As measured, Cu2P2O7 (C2/c) has a density of 4.15 g/cm³. With r²SCAN, we obtain for β-copper(II) pyrophosphate a density of 4.12 g/cm³, an energy above competing phases of -17 meV/atom and a cohesive energy of 4.94 eV/atom.
With PBE, we obtain for Gd2EuS4 [I-42d, No. 122] a density of 6.42 g/cm³, an energy above competing phases of -7 meV/atom and a cohesive energy of 5.21 eV/atom.
With r2SCAN+rVV10, we obtain for Mg8Mn2Si5 [I4/m] a volume of 20.2 Å³/atom.
In experiments on Mn2LaBaO6 (A-site ordered perovskite, tetragonal, P4/mmm), the saturation moment per atom is 0.6 μB (in 5 T field, magnetization). Calculations on Mn2LaBaO6 [Fm-3m, No. 225] with r2SCAN+U yield a net magnetic moment of 0.70 μB/atom.
Calculations on CrSO4F [I-4, No. 82] with r²SCAN yield a largest atomic moment of 2.40 μB, a magnetisation of 0.00 T and a lead of parallel spins over the best other order of -18 meV per magnetic atom.
Calculations on ZnNdRbTe3 [Cmcm, No. 63] with PBE yield a volume of 37.5 Å³/atom.
With HSE06, we obtain for Cs2PoO3 [P63] a computed band gap of 4.99 eV.
With r²SCAN, we obtain for Rh7Hf4Si6 [Im-3m, No. 229] a formation energy of -1.05 eV/atom.
Calculations on MgZrIn2 [P4/mmm] with r²SCAN yield a net magnetic moment of 0.00 μB/atom.
Calculations on MgCePN [R-3m, No. 166] with r²SCAN yield a density of 4.70 g/cm³, an energy above competing phases of 55 meV/atom and a cohesive energy of 4.79 eV/atom.
With r²SCAN, we obtain for YAsOSe2 [P2/c] a computed band gap of 0.62 eV.
Calculations on Al2ScLi [Fm-3m, No. 225] with PBE yield a density of 2.46 g/cm³, an energy above competing phases of 101 meV/atom, a cohesive energy of 3.41 eV/atom and a states at Fermi level of 0.31 per eV per atom.
With G0W0@r2SCAN, we obtain for Sn2Ti5S12 [P2/m, No. 10] (start: r²SCAN) a least direct gap by G0W0 from r2SCAN of 0.99 eV and an excess of the least direct gap over the band gap by G0W0 from r2SCAN of 0.00 eV.
With r²SCAN, we obtain for CdZrO3 (cadmium zirconate) [Pnma, No. 62] a bulk modulus of 182 GPa.
Calculations on FeSc2Si2 [C2/m, No. 12] (ISPIN = 1) with r²SCAN yield a computed band gap of 0.00 eV.
Calculations on AsClF4 [Cmcm, No. 63] with r2SCAN+D4 yield a lattice energy of 43.1 kJ/mol.